Computed values

Ga replacing Si near the interface of Si3N4 on the polar Al0.25Ga0.75N surfaces, 5.0 Å into the amorphous Si3N4 from interface 2, the N face, (000-1), of Al0.25Ga0.75N against Si3N4, at a site bonded to 4 N
functional: HSE06
remark: one site in one model; this method missed its lab check
thermodynamic charge-state transition energy (0/-1) from the valence band top of Al0.25Ga0.75N: 2.33 eV
energy from the 0/-1 defect transition level up to the Al0.25Ga0.75N CBM: 1.39 eV
ε(0/-1) − E_VBM, a-Si3N4: 1.64 eV
(0/-1) charge transition level below the CBM of amorphous Si3N4: 2.80 eV

H interstitial near where Al2O3 meets the (0001) face of Al0.25Ga0.75N, 2.4 Å into the Al0.25Ga0.75N from interface 2, the N face, (000-1), of Al0.25Ga0.75N against Al2O3, bonded to 1 N at charge +1, bonded to 2 Al + 1 Ga at charge -1
functional: HSE06
remark: one site in one model; one charge is only metastable; this method missed its lab check
thermodynamic charge-state transition energy (+1/0) from the valence band top of Al0.25Ga0.75N: 4.61 eV
energy from the +1/0 defect transition level up to the Al0.25Ga0.75N CBM: -0.90 eV
ε(+1/0) − E_VBM, a-Al2O3: 5.65 eV
(+1/0) charge transition level below the CBM of amorphous Al2O3: -0.21 eV

O vacancy close to the SiO2/Al0.25Ga0.75N interface for the two polar orientations of Al0.25Ga0.75N, d = 2.6 Å into a-SiO2 from the metal-polar (0001) Al0.25Ga0.75N interface (#1), 2 Si nearest neighbours
functional: HISS
remark: one site in one model; a metastable level in HSE06; the same calculation in HSE06 missed its lab check
thermodynamic charge-state transition energy (+2/+1) from the valence band top of Al0.25Ga0.75N: 2.20 eV
thermodynamic charge-state transition energy (+1/0) from the valence band top of Al0.25Ga0.75N: 1.33 eV